DFT results

We ran DFT-r2SCAN on monoclinic B<sub>4</sub>InLiO<sub>10</sub>Sr<sub>2</sub> (P2<sub>1</sub>/c) and found that its E_above_hull is 5 meV per atom, its cohesive energy E<sub>c</sub> is 6.10 eV per atom and its density is 4.07 g/cc. When orthorhombic CuNSc<sub>2</sub> (Cmcm) is calculated with DFT-r2SCAN, the mean Bader basin volume V<sub>Bader</sub> of Sc is 10.7 Å^3, the mean Bader basin volume V<sub>Bader</sub> of Cu is 21.5 Å^3 and the mean Bader basin volume V<sub>Bader</sub> of N is 14.6 Å^3. We ran DFT-r2SCAN on monoclinic LaO<sub>11</sub>Ta<sub>3</sub>Zr (C2) and found that its electron band mass is 6.60 m_e. We ran DFT-r2SCAN on trigonal Ag<sub>4</sub>GaZn<sub>7</sub> (P-3m1) and found that its width of the hyperbolic region is 0.00 eV and its average interband contribution to Im(ε) in the 800–2500 nm range is 61. When hexagonal CrSb<sub>5</sub>U<sub>3</sub> (P6<sub>3</sub>/mcm) is calculated with DFT-r2SCAN, the mean Bader basin volume V<sub>Bader</sub> of U is 22.8 Å^3, the mean Bader basin volume V<sub>Bader</sub> of Cr is 13.3 Å^3 and the mean Bader basin volume V<sub>Bader</sub> of Sb is 29.7 Å^3. We ran DFT-HSE06 on RbCuH2 (Fd-3m) and found that its calculated smallest direct gap is 3.75 eV and its calculated band gap including spin-orbit coupling is 3.58 eV. We ran DFT-r2SCAN on tetragonal GaInMg<sub>4</sub> (P4/mmm) and found that its ρλ along the worst axis is 17.4 ×10⁻¹⁶ Ω m². We ran DFT-r2SCAN on Pt12In3Al (P4/mmm) and found that its real permittivity ε′ at 633 nm is 5.5 and its imaginary part of the dielectric function at 633 nm is 40. We ran DFT-r2SCAN on orthorhombic Bi<sub>3</sub>Cl<sub>2</sub>KO<sub>4</sub> (Amm2) and found that its hole effective mass along b is 1.7 m_e, its c-axis hole mass m<sub>h</sub>,c is 5.1 m_e and its hole effective mass along the a axis is 7.1 m_e. When orthorhombic GaPdPt (Pnma) is calculated with DFT-r2SCAN, the imaginary part of the interband dielectric function at 3 eV is 12 and the imaginary part of the interband dielectric function at 5 eV is 6.8. When cubic CuRhScZn (F-43m) is calculated with DFT-r2SCAN, the Sc 3d orbital occupancy per atom is 2.0, the barycentre of the filled part of the Sc 3d band referenced to the Fermi energy is -2.56 eV, the Rh 4d orbital occupancy per atom is 8.6, the barycentre of the filled part of the Rh 4d band referenced to the Fermi energy is -2.53 eV, the Cu 3d orbital occupancy per atom is 9.7 and the barycentre of the filled part of the Cu 3d band referenced to the Fermi energy is -3.46 eV. We ran DFT-r2SCAN on tetragonal Au<sub>5</sub>GaSr (I-4m2) and found that its real permittivity ε′ at 633 nm is -7.5 and its imaginary part of the dielectric function at 633 nm is 20. When monoclinic C8H6AgN3 (P21/c) is calculated with r2SCAN+rVV10, the m<sub>h</sub> at 14° to [001] is 1.7 m_e, the m<sub>h</sub>* (14° from a*) is 1.8 m_e and the hole effective mass along b is 4.2 m_e. We ran DFT-HSE06 on orthorhombic B<sub>3</sub>Cl<sub>6</sub>H<sub>6</sub>N<sub>3</sub> (Pnma) and found that its calculated smallest direct gap is 7.39 eV and its calculated band gap including spin-orbit coupling is 7.39 eV. We ran DFT-r2SCAN on tetragonal BCaCoN (P4/nmm) and found that its B–N nearest-neighbor distance is 1.38 Å, its Co–B nearest-neighbor distance is 2.17 Å and its Ca–N nearest-neighbor distance is 2.45 Å. We ran DFT-r2SCAN on tetragonal InPd<sub>2</sub>Zn (P4/mmm) and found that its mean Bader basin volume V<sub>Bader</sub> of Pd is 17.6 Å^3, its mean Bader basin volume V<sub>Bader</sub> of Zn is 11.6 Å^3 and its mean Bader basin volume V<sub>Bader</sub> of In is 16.0 Å^3. We ran r2SCAN+rVV10 on C20H10CoN12 (P-1) and found that its net magnetic moment μ is 0.00 μ_B/atom. When monoclinic CuGaNb (P2<sub>1</sub>/m) is calculated with DFT-r2SCAN, the Bader partial charge averaged over Nb sites is 0.66 e, the Bader partial charge averaged over Cu sites is -0.21 e and the Bader partial charge averaged over Ga sites is -0.45 e. We ran DFT-r2SCAN on tetragonal AlRh<sub>4</sub>Zn<sub>2</sub>Zr (P4/mmm) and found that its DOS at E<sub>F</sub> is 0.24 per eV per atom. When monoclinic CsO<sub>4</sub>PrSi (P2<sub>1</sub>/m) is calculated with DFT-r2SCAN (remark: 4f levels left out), the E_above_hull is 15 meV per atom and the density is 4.73 g/cc. When indium orthovanadate-I is calculated with DFT-r2SCAN, the K/μ is 3.17, the speed of sound (longitudinal) is 6.37 km s⁻¹, the transverse sound velocity is 3.00 km s⁻¹, the average speed of sound is 3.38 km s⁻¹, the Debye temperature is 419 K and the κ<sub>ph</sub>,min is 1.2 W/(m K). We ran DFT-r2SCAN on rhombohedral IrPtRh<sub>2</sub> (R-3m) and found that its imaginary part of the interband dielectric function at 0.5 eV is 222, its imaginary part of the interband dielectric function at 0.75 eV is 129, its imaginary part of the interband dielectric function at 1 eV is 71, its imaginary part of the interband dielectric function at 1.25 eV is 47, its imaginary part of the interband dielectric function at 1.5 eV is 39 and its imaginary part of the interband dielectric function at 2 eV is 30. When orthorhombic Ba<sub>2</sub>O<sub>5</sub>Ta (Pnma) is calculated with DFT-HSE06, the highest O on-site moment magnitude within atom-centered spheres is 0.65 Bohr magnetons. When triclinic C<sub>24</sub>H<sub>21</sub>F<sub>2</sub>NO<sub>3</sub> (P1) is calculated with r2SCAN+rVV10 shifted to the HSE06 gap, the n(589 nm) at 23° from the b axis is 1.64, the n(589 nm) at 29° from the a axis is 1.82 and the refractive index at 589 nm at 22° to the c axis is 1.92. When Y4InC2Bi (P-6m2) is calculated with DFT-r2SCAN, the barycentre of the filled part of the C 2p band referenced to the Fermi energy is -1.75 eV, the Bi 6s orbital occupancy per atom is 1.7, the barycentre of the filled part of the Bi 6s band referenced to the Fermi energy is -11.00 eV, the Bi 6p orbital occupancy per atom is 3.5 and the barycentre of the filled part of the Bi 6p band referenced to the Fermi energy is -2.61 eV. When tetragonal Ba<sub>2</sub>Cl<sub>2</sub>MgO<sub>2</sub> (I4/mmm) is calculated with DFT-r2SCAN, the ΔE(VB1–VB2) is 0.40 eV. We ran DFT-r2SCAN on orthorhombic InZn<sub>3</sub> (Cmcm) and found that its Zn–Zn nearest-neighbor distance is 2.53 Å and its Zn–In nearest-neighbor distance is 2.85 Å. We ran DFT-r2SCAN on CaLuGaO4 (Pnma) and found that its density of states effective mass for electrons is 0.42 m_e, its effective conduction band density of states (300 K) is 6.8e+18 cm^-3, its E<sub>CB2</sub> − E<sub>CB1</sub> is 1.15 eV, its valence-band hole effective mass is 2.3 m_e, its hole DOS mass m<sub>dh</sub> is 2.4 m_e and its N<sub>V</sub> (300 K) is 9.3e+19 cm^-3. When TiPt3Zn2 (P4/mmm) is calculated with DFT-r2SCAN, the ρλ along the worst axis is 15.8 ×10⁻¹⁶ Ω m². When tetragonal As<sub>4</sub>BaNi<sub>2</sub> (I4/mmm) is calculated with DFT-r2SCAN, the mean atomic volume is 21.1 Å3/atom. When orthorhombic Au<sub>3</sub>Ca<sub>2</sub>Pd<sub>3</sub> (Pmmm) is calculated with DFT-r2SCAN, the partial DOS of Ca 3d states at E<sub>F</sub> per eV and Ca atom is 0.13, the partial DOS of Pd 4d states at E<sub>F</sub> per eV and Pd atom is 0.064 and the partial DOS of Au 5d states at E<sub>F</sub> per eV and Au atom is 0.020. When orthorhombic Au<sub>5</sub>IrMg<sub>6</sub> (Cmmm) is calculated with DFT-r2SCAN, the unscreened Drude plasma frequency ħω_p is 6.78 eV, the smallest principal value of unscreened ħω_p is 6.31 eV, the lowest plasmon energy is 14.80 eV, the localized surface plasmon resonance quality factor −ε<sub>1</sub>/ε<sub>2</sub> at 633 nm is 1.2, the total solar absorptance of an opaque surface is 21 % and the T<sub>vis</sub> of a 10 nm film is 24 %.